a-Si0.81B0.19O1.01N0.59 was studied in r2SCAN meta-GGA (remark: a learned potential made the glass), where its static dielectric constant equals 5.10.
Within r2SCAN meta-GGA, a-HfO2–La2O3 (73.4 mol% HfO2, 26.6 mol% La2O3) (remark: a learned potential made the glass) is found to have a static dielectric constant of 22.7.
a-Si0.81Ba0.19O0.3N1.01 was studied in r2SCAN meta-GGA (remark: a learned potential made the glass), where its static dielectric constant equals 9.79.
Within r2SCAN meta-GGA, a-Al2O3–Y2O3–SiO2 (57.8 mol% Al2O3, 25.7 mol% Y2O3, 16.5 mol% SiO2) (remark: a learned potential made the glass) is found to have a static dielectric constant of 10.1.
a-La2O3–HfO2–Al2O3–Y2O3 (34.9 mol% La2O3, 41.3 mol% HfO2, 17.5 mol% Al2O3, 6.3 mol% Y2O3) was studied in r2SCAN meta-GGA (remark: a learned potential made the glass), where its static dielectric constant equals 18.3.
a-B2O3–Al2O3–ZrO2 (53.9 mol% B2O3, 20 mol% Al2O3, 26.1 mol% ZrO2) was studied in r2SCAN meta-GGA (remark: a learned potential made the glass), where its static dielectric constant equals 7.19.
amorphous Al52Mg25B23 oxide was studied in r2SCAN meta-GGA (remark: a learned potential made the glass), where its static dielectric constant equals 7.28.
Within r2SCAN meta-GGA, a-SnO2–Ga2O3–HfO2 (76.1 mol% SnO2, 8.7 mol% Ga2O3, 15.2 mol% HfO2) (remark: a learned potential made the glass) is found to have a static dielectric constant of 15.5.
a-HfO2–Lu2O3–Al2O3 (72.6 mol% HfO2, 24.2 mol% Lu2O3, 3.2 mol% Al2O3) was studied in r2SCAN meta-GGA (remark: a learned potential made the glass), where its static dielectric constant equals 16.9.
amorphous Si48Se52 was studied in r2SCAN meta-GGA (remark: a learned potential made the glass), where its static dielectric constant equals 7.90.
amorphous Zr58Ti42 oxide was studied in r2SCAN meta-GGA (remark: a learned potential made the glass), where its static dielectric constant equals 31.6.
amorphous In91Zn9 oxide was studied in r2SCAN meta-GGA (remark: a learned potential made the glass), where its static dielectric constant equals 15.7.
a-ZnO–GeO2–Ga2O3 (69.8 mol% ZnO, 26 mol% GeO2, 4.2 mol% Ga2O3) was studied in r2SCAN meta-GGA (remark: a learned potential made the glass), where its static dielectric constant equals 10.8.
amorphous Hf67La22Al11 oxynitride with 42% N was studied in r2SCAN meta-GGA (remark: a learned potential made the glass), where its static dielectric constant equals 21.6.
a-La2O3–TiO2–WO3 (29 mol% La2O3, 40 mol% TiO2, 31 mol% WO3) was studied in r2SCAN meta-GGA (remark: a learned potential made the glass), where its static dielectric constant equals 19.9.
a-Ge23Sb29Se24S24 (at.%) was studied in r2SCAN meta-GGA (remark: a learned potential made the glass), where its static dielectric constant equals 18.1.